palmierite-type strontium orthovanadate, uniaxial strain ∥ [0001]: +1.2%
functional: GGA-PBEsol
remark: doubtful
hole effective mass (harmonic mean over directions): 1.992 m0

Y2Sc5GaN8 (P4/mmm)
functional: r²SCAN
hole effective mass (harmonic mean over directions): 0.365 m0
G_VRH: 139.9 GPa
isotropic Young's modulus in the Voigt–Reuss–Hill (VRH) scheme: 339.4 GPa
c11: 356.8 GPa
c12: 98.31 GPa

CdSnSeTe (P4/mmm)
functional: GGA-PBEsol
V/N: 26.4 Å^3/atom

NiCoZnSi (F-43m), pressure: 6 GPa
functional: GGA-PBE
cell parameter a: 5.644 Å
calculated density: 7.797 g/cm3
nearest-neighbor distance averaged over all atoms: 2.444 Å
⟨dNN⟩ (Ni site, 8-fold coordination): 2.444 Å